Computed values

| formula | case | method | remark | result |
|---|---|---|---|---|
| reaction Ru(C6H6)(chd)* + O* → Ru(cyclo[CH2CHCHCHCHCH])(C6H6)* + OH* on Ru(0001) precovered with 7.5 O per nm² | 1.59 nm² cell, chd: 1,3-cyclohexadiene | harmonic transition-state theory on RPBE//rev-vdW-DF2 | may be too fast, as any rise to the separated fragments isn't counted | 200 °C forward rate constant per site at unit coverages, log10(k/s⁻¹) 4.5; 300 °C forward rate constant per site at unit coverages, log10(k/s⁻¹) 6.1; 400 °C forward rate constant per site at unit coverages, log10(k/s⁻¹) 7.1 |
| underdense amorphous InGaZnO4 of density 5.53 g/cm³ | O atom (bonded to 2 In, 1 Ga and 1 Zn; 2.46 Å from the defect) at an O vacancy holding two H (charge 0; as two H on metals; the missing O was bonded to 4 In; nearest metals In at 2.1 Å, In at 2.3 Å, In at 2.3 Å, In at 2.5 Å and Zn at 3.5 Å) | HSE06 on r2SCAN geometries | such values missed their lab check; a learned potential made the glass; the structure isn't a minimum in HSE06 | ¹⁷O NMR quadrupolar coupling parameter C_Q 2.44 MHz |
| unsupported (101) nanosheet comprising 8 cationic layers of m-Hf0.5Zr0.5O2 (P21/c) | alternating Hf and Zr planes, bare surfaces | r2SCAN+rVV10 | the same calculation in HSE06 missed its lab check; the k-mesh can miss a band edge | ionisation energy I from bulk E_v (mean of top and bottom faces) 6.24 eV |
| fragmentation of an isolated B(GeH3)Cl2 molecule into BCl2⁻ and GeH3 upon electron attachment | - | ωB97M-V//ωB97X-D3(BJ) | not checked against measurements | 0 K thermochemical limit for the reaction 2.06 eV |
| reaction 1/2 [RhCl(PF3)2]2(g) + 1/6 (CH3)2NNH2(g) → Rh(s) + 2 PF3(g) + 1/3 HCN(g) + HCl(g) | - | RPBE//rev-vdW-DF2 | this method missed its lab check, putting depositions too far uphill | electronic energy change of the reaction, ΔE 1.32 eV; Gibbs free energy of reaction at 200 °C and 1 bar partial pressure of each gas -0.92 eV; Gibbs free energy of reaction at 300 °C and 1 bar partial pressure of each gas -1.33 eV; Gibbs free energy of reaction at 400 °C and 1 bar partial pressure of each gas -1.74 eV |
| H-transfer step from adsorbed CH2NH to the Co(0001) surface, CH2NH* → CH2N* + H* | - | harmonic transition-state theory on optB88-vdW//rev-vdW-DF2 | the same calculation in rev-vdW-DF2 missed its lab check on barriers | log10 of the rate constant of the forward reaction in s⁻¹ at 200 °C 6.8; log10 of the rate constant of the forward reaction in s⁻¹ at 300 °C 7.9; log10 of the rate constant of the forward reaction in s⁻¹ at 400 °C 8.8; log10 k_b (s⁻¹ per site, unit coverages) at 300 °C 2.8; log₁₀ of the surface reaction probability per collision from the gas phase at 300 °C 0.0 |
| wurtzite GaN with Mg on 8.33% of the cation sites and Nb on 4.17% of the cation sites | stress-free, one quasi-random Ga42Mg4Nb2N48 cell, lowest unconstrained path found for polarization reversal in 48 formula units | DFT (LDA) | not checked against measurements | ferroelectric switching barrier 110.9 meV per formula unit |
| amorphous Ga-Zn-O with Ga:Zn = 5:1 | O atom (bonded to 3 Ga; 3.52 Å from the defect) at interstitial H (charge +1; as a hydroxyl; nearest metals Ga at 2.5 Å, Ga at 2.5 Å, Zn at 2.5 Å, Zn at 2.5 Å and Ga at 2.6 Å) | LAK on r2SCAN geometries | such values missed their lab check; a learned potential made the glass; includes a lasting rearrangement of the glass | ¹⁷O NMR quadrupolar coupling parameter C_Q 5.24 MHz |